Computed values

Hf8VMo (space group P2/m), 1 + 1 superlattice / PBEsol+DMFT / maximum PM-phase persistent d-shell moment: 1.876 μB / max. instantaneous d moment: 2.508 μB
CoFe3PdNi (space group Pm) / DFT-PBEsol / volume: 12 A^3/atom